Crystal & Case & Theory & Remark & Result \\
\hline
Si(111) with a full layer of H, one on each top Si atom & etch step (*Si)SiH(OH)2 + HF(g) + H2O(g) → *SiH + H2O(g) + SiHF(OH)2(g) (HF breaking the last Si-Si back bond, with H2O as the proton's relay), A = 1.15 nm² per surface cell & r2SCAN+rVV10 & - & lower limit of the imaginary vibrational frequency at the transition state 109 cm^-1 \\
Cu2O(100) with a bridging OH density of 5.6 nm⁻², as a model of the native oxide on Cu & reaction C6H11O* + H2O → C6H12O + OH* at a full inhibitor layer of 3-hexyne (bound by hexyne + H* → C6H11*; 2.8 per nm²), slab cell with a surface area of 1.43 nm² & r2SCAN+rVV10 & the reference surface relaxed to a lower form & TS imaginary frequency (lower bound) 55 cm^-1; ZPE correction to the transition-state energy, relative to the separated reactants 0.08 eV \\
bare WC(0001), ending in W & reaction SiMe3(NMe2) → SiMe3* + NMe2* (SiMe3(NMe2) = (dimethylamino)trimethylsilane), slab cell with a surface area of 0.88 nm² & r2SCAN+rVV10 & an unconfirmed saddle & TS imaginary frequency (lower bound) 118 cm^-1 \\
hydroxylated (101) surface of α-cristobalite SiO2, 4.9 OH nm⁻², all single silanols & reaction O-TaCl4* + NH3 → O-TaCl3(NH2)* + HCl (co-reactant's ligand exchange; following O-H* + TaCl5 → O-TaCl4* + HCl; the grafted Ta is bonded to one O and one OH of the surface), lateral cell area of 1.63 nm² & r2SCAN+rVV10 & - & lower limit of the transition-state imaginary frequency 36 cm^-1 \\
(2×1) Si0.5Ge0.5(100) with one hydrogen atom chemisorbed on each atom of the surface dimers & etch step (*Ge)2Si(OH)2 + H2O(g) → (*Ge)Si(OH)3 + *GeH (H2O breaking the Si-Ge back bond; once the site has reacted with 1 H2O), reacting Si: initial d(Si-O) = 1.64, 1.65 Å, d(Si-Ge) = 2.38, 2.39 Å, 2.38 Å bond broken, 1.22 nm² supercell & r2SCAN+rVV10 & one random arrangement of the alloy; so low a frequency is only rough & lower limit of the transition-state imaginary vibrational frequency 75 cm^-1 \\
β-Si3N4(0001) with 6.0 NH2 and 6.0 NH per nm² & etch step (*N)2(*NH)Si(OH) + HF(g) → (*N)2(*NH)SiF + H2O(g) (HF replacing OH), 1.50 nm² cell & r2SCAN+rVV10 & so low a frequency is only rough & lower limit of the transition-state imaginary vibrational frequency 188 cm^-1 \\
(111)-oriented germanium in which every top surface atom carries one H atom & etch step (*Ge)3GeH + H2O(g) + H2O(g) → (*Ge)3Ge(OH) + H2(g) + H2O(g) (H2O replacing H, with a second H2O as the proton's relay), 1.25 nm² slab model & r2SCAN+rVV10 & - & lower limit of the transition-state imaginary vibrational frequency 1186 cm^-1 \\
fluorinated rutile GeO2(110), with 5.6 terminal F and 5.6 bridging F per nm² & etch step *GeF2 + HCl(g) → *GeF2-Cl + H (on 1 O) (HCl splitting its H-Cl bond), at a site with one Ge that starts bonded to O at 1.84, O at 1.84, O at 1.86, O at 1.86, F at 1.92 and F at 1.92 Å, 1.07 nm² cell & r2SCAN+rVV10 & sensitive to the slab's thickness; so low a frequency is only rough & lower limit of the transition-state imaginary vibrational frequency 145 cm^-1 \\
clean GaN(11-20) & reaction AlCl3(g) → AlCl2* + Cl* (dissociative adsorption; AlCl2 goes to the N atom and Cl to the Ga atom) at two bonded surface atoms (bare Ga and bare N), 1.14 nm² cell & r2SCAN+rVV10 & so low a frequency is only rough & lower limit of the transition-state imaginary vibrational frequency 99 cm^-1 \\
clean InP(110) slab & reaction Al(CH3)3(g) → Al(CH3)2* + CH3* (dissociative adsorption; Al(CH3)2 goes to the P atom and CH3 to the In atom) at two bonded surface atoms (bare In and bare P), lateral cell size 1.47 nm² & r2SCAN+rVV10 & so low a frequency is only rough & lower limit of the transition-state imaginary vibrational frequency 60 cm^-1 \\
amorphous MoO3 with an OH density of 4.1 nm⁻², as a model of native Mo oxide & reaction OH* + aniline → NHPh* + H2O, slab cell with a surface area of 1.46 nm² & r2SCAN+rVV10 & one patch of a glass that a learned potential made & TS imaginary frequency (lower bound) 1168 cm^-1 \\
pristine amorphous InGaZnO4 & reaction NH3 → NH2* + H* (dissociative adsorption), lateral cell size 1.16 nm² & r2SCAN+rVV10 & one patch of a glass that a learned potential made; so low a frequency is only rough & lower limit of the transition-state imaginary vibrational frequency 142 cm^-1 \\
native oxide of tungsten, modeled as amorphous WO3 with 4.1 OH per nm² & reaction Ru(acac)2(CO)2 → Ru(acac)(CO)2* + acac* (Ru(acac)2(CO)2 = bis(acetylacetonato)dicarbonylruthenium), slab cell with a surface area of 1.46 nm² & r2SCAN+rVV10 & one patch of a glass that a learned potential made & TS imaginary frequency (lower bound) 70 cm^-1 \\
hydroxylated m-ZrO2(-111) slab carrying 4.5 bridging OH per nm² & reaction O-H* + HfCpCl3 → O-Hf(C5H5)Cl2* + HCl (HfCpCl3 = trichloro(cyclopentadienyl)hafnium), slab cell with a surface area of 1.33 nm² & r2SCAN+rVV10 & an unconfirmed saddle & TS imaginary frequency (lower bound) 64 cm^-1 \\
4H-SiC(0001) with a monolayer of H (one on each outermost Si atom) & etch step (*C)3SiH + H2O(g) + H2O(g) → (*C)3Si(OH) + H2(g) + H2O(g) (H2O replacing H, with a second H2O as the proton's relay), 0.98 nm² slab model & r2SCAN+rVV10 & on the hexagonally stacked one of this polytype's two terraces & lower limit of the transition-state imaginary vibrational frequency 901 cm^-1 \\